ZnCdS2 (P-4m2) by HSE06 hybrid DFT (remark: doubtful: it includes the strain energy of another functional's geometry) -> E_mix (ref. ZnS and CdS, both F-43m) 16.51 meV per atom